Computed values

1. ScRh6Si4 [P-6m2]: DFT (r2SCAN) unscreened Drude ħω_p 3.23 eV, minimum unscreened ħω_p over polarizations 2.98 eV, lowest plasmon frequency 19.30 eV, solar absorptance αs (opaque) 45 %, luminous transmittance of a 10 nm thick film 24 %, hyperbolic bandwidth 0.00 eV
2. orthorhombic Ta3Mo13 [Amm2]: DFT (r2SCAN) unscreened Drude ħω_p 6.62 eV, minimum unscreened ħω_p over polarizations 6.55 eV, lowest plasmon frequency 11.05 eV, −Re(ε)/Im(ε) at a wavelength of 633 nm 0.02, solar absorptance αs (opaque) 34 %, luminous transmittance of a 10 nm thick film 14 %
3. rhombohedral Sc4RuInGa2 [R-3m]: DFT (r2SCAN) unscreened Drude ħω_p 3.13 eV, lowest plasmon frequency 13.73 eV, solar absorptance αs (opaque) 45 %, luminous transmittance of a 10 nm thick film 25 %, hyperbolic bandwidth 0.00 eV, mean interband ε″ (800–2500 nm) 36
4. HfPt5Zn2 [I4/mmm]: DFT (r2SCAN) unscreened Drude ħω_p 4.18 eV, minimum unscreened ħω_p over polarizations 3.99 eV, lowest plasmon frequency 13.21 eV, solar absorptance αs (opaque) 46 %, luminous transmittance of a 10 nm thick film 17 %, hyperbolic bandwidth 0.00 eV
5. orthorhombic Ca2InSi [Amm2]: DFT (r2SCAN) unscreened Drude ħω_p 2.60 eV, minimum unscreened ħω_p over polarizations 1.21 eV, lowest plasmon frequency 12.31 eV, interband absorption onset energy 0.40 eV, solar absorptance αs (opaque) 54 %, luminous transmittance of a 10 nm thick film 29 %
6. tetragonal Ti3Pd12Ag [P4/mmm]: DFT (r2SCAN) unscreened Drude ħω_p 3.59 eV, minimum unscreened ħω_p over polarizations 2.59 eV, lowest plasmon frequency 8.68 eV, −Re(ε)/Im(ε) at a wavelength of 633 nm 0.14, solar absorptance αs (opaque) 37 %, luminous transmittance of a 10 nm thick film 12 %
7. hexagonal Sc3RhGa3Ge2 [P-62m]: DFT (r2SCAN) unscreened Drude ħω_p 2.79 eV, minimum unscreened ħω_p over polarizations 2.69 eV, lowest plasmon frequency 15.61 eV, solar absorptance αs (opaque) 50 %, luminous transmittance of a 10 nm thick film 21 %, hyperbolic bandwidth 0.00 eV
8. monoclinic TiTaSe4 [P2/m]: r2SCAN+rVV10 unscreened Drude ħω_p 3.46 eV, minimum unscreened ħω_p over polarizations 1.16 eV, lowest plasmon frequency 20.43 eV, solar absorptance αs (opaque) 59 %, luminous transmittance of a 10 nm thick film 59 %, hyperbolic bandwidth 0.23 eV
9. LaRh2Cu3 [P6/mmm]: DFT (r2SCAN) unscreened Drude ħω_p 3.14 eV, minimum unscreened ħω_p over polarizations 3.00 eV, lowest plasmon frequency 7.35 eV, −Re(ε)/Im(ε) at a wavelength of 633 nm 0.40, solar absorptance αs (opaque) 36 %, luminous transmittance of a 10 nm thick film 23 %
10. half-Heusler MgPdSb [F-43m]: DFT (r2SCAN) unscreened Drude ħω_p 6.27 eV, lowest plasmon frequency 2.14 eV, energy width of the transparent range above the plasmon 0.32 eV, −Re(ε)/Im(ε) at a wavelength of 633 nm 1.9, solar absorptance αs (opaque) 36 %, luminous transmittance of a 10 nm thick film 86 %
11. tetragonal VCr2Ni9 [P4/mmm]: DFT (r2SCAN) unscreened Drude ħω_p 3.04 eV, minimum unscreened ħω_p over polarizations 2.15 eV, lowest plasmon frequency 10.83 eV, −Re(ε)/Im(ε) at a wavelength of 633 nm 0.15, solar absorptance αs (opaque) 33 %, luminous transmittance of a 10 nm thick film 11 %
12. Ba3Zn9In2 [Immm]: DFT (r2SCAN) unscreened Drude ħω_p 3.48 eV, minimum unscreened ħω_p over polarizations 2.96 eV, lowest plasmon frequency 10.65 eV, −Re(ε)/Im(ε) at a wavelength of 633 nm 0.29, solar absorptance αs (opaque) 33 %, luminous transmittance of a 10 nm thick film 20 %
13. tetragonal Zr5IrZn4 [P4/mmm]: DFT (r2SCAN) unscreened Drude ħω_p 2.89 eV, minimum unscreened ħω_p over polarizations 1.84 eV, lowest plasmon frequency 15.39 eV, solar absorptance αs (opaque) 44 %, luminous transmittance of a 10 nm thick film 20 %, hyperbolic bandwidth 0.00 eV
14. hexagonal Mo2FeCo3 [P63/mmc]: DFT (r2SCAN) unscreened Drude ħω_p 2.99 eV, lowest plasmon frequency 9.63 eV, solar absorptance αs (opaque) 36 %, luminous transmittance of a 10 nm thick film 13 %, hyperbolic bandwidth 0.00 eV, mean interband ε″ (800–2500 nm) 62
15. monoclinic V6O13 (hexavanadium tridecaoxide) [C2/m]: r2SCAN+U unscreened Drude ħω_p 1.30 eV, minimum unscreened ħω_p over polarizations 0.17 eV, lowest plasmon frequency 0.79 eV, energy width of the transparent range above the plasmon 0.04 eV, solar absorptance αs (opaque) 74 %, luminous transmittance of a 10 nm thick film 72 %
16. Ba3Nb2S7 [I4/mmm]: r2SCAN+rVV10 unscreened Drude ħω_p 2.98 eV, minimum unscreened ħω_p over polarizations 0.40 eV, lowest plasmon frequency 1.22 eV, energy width of the transparent range above the plasmon 0.38 eV, solar absorptance αs (opaque) 63 %, luminous transmittance of a 10 nm thick film 61 %
17. hexagonal Mg2Cu3In3 [P63/mcm]: DFT (r2SCAN) unscreened Drude ħω_p 6.44 eV, minimum unscreened ħω_p over polarizations 6.05 eV, lowest plasmon frequency 11.75 eV, −Re(ε)/Im(ε) at a wavelength of 633 nm 0.72, solar absorptance αs (opaque) 20 %, luminous transmittance of a 10 nm thick film 14 %
18. trigonal MnNi3Al2 [P-3m1]: DFT (r2SCAN) unscreened Drude ħω_p 3.81 eV, minimum unscreened ħω_p over polarizations 3.30 eV, lowest plasmon frequency 16.72 eV, −Re(ε)/Im(ε) at a wavelength of 633 nm 0.14, solar absorptance αs (opaque) 41 %, luminous transmittance of a 10 nm thick film 31 %
19. Hf3ZrNi2 [Cmcm]: DFT (r2SCAN) unscreened Drude ħω_p 2.24 eV, minimum unscreened ħω_p over polarizations 2.00 eV, lowest plasmon frequency 16.35 eV, −Re(ε)/Im(ε) at a wavelength of 633 nm 0.32, solar absorptance αs (opaque) 35 %, luminous transmittance of a 10 nm thick film 23 %
20. Hf3Cu2Al3 [Cmcm]: DFT (r2SCAN) unscreened Drude ħω_p 3.16 eV, minimum unscreened ħω_p over polarizations 2.90 eV, lowest plasmon frequency 16.40 eV, −Re(ε)/Im(ε) at a wavelength of 633 nm 0.19, solar absorptance αs (opaque) 44 %, luminous transmittance of a 10 nm thick film 34 %
21. rhombohedral ScMg8Au6 [R-3]: DFT (r2SCAN) unscreened Drude ħω_p 3.94 eV, minimum unscreened ħω_p over polarizations 3.63 eV, lowest plasmon frequency 9.61 eV, −Re(ε)/Im(ε) at a wavelength of 633 nm 0.12, solar absorptance αs (opaque) 36 %, luminous transmittance of a 10 nm thick film 20 %
22. tetragonal YScRh2 [P4/mmm]: DFT (r2SCAN) unscreened Drude ħω_p 4.73 eV, minimum unscreened ħω_p over polarizations 4.67 eV, lowest plasmon frequency 10.92 eV, −Re(ε)/Im(ε) at a wavelength of 633 nm 0.47, solar absorptance αs (opaque) 40 %, luminous transmittance of a 10 nm thick film 45 %
23. orthorhombic Sc2AuSe [Cmcm]: DFT (r2SCAN) unscreened Drude ħω_p 3.20 eV, minimum unscreened ħω_p over polarizations 1.39 eV, lowest plasmon frequency 14.98 eV, −Re(ε)/Im(ε) at a wavelength of 633 nm 0.09, solar absorptance αs (opaque) 50 %, luminous transmittance of a 10 nm thick film 45 %
24. monoclinic Pd5Pt2Cu5 [C2/m]: DFT (r2SCAN) unscreened Drude ħω_p 4.65 eV, minimum unscreened ħω_p over polarizations 3.84 eV, −Re(ε)/Im(ε) at a wavelength of 633 nm 0.57, solar absorptance αs (opaque) 31 %, luminous transmittance of a 10 nm thick film 24 %, hyperbolic bandwidth 0.00 eV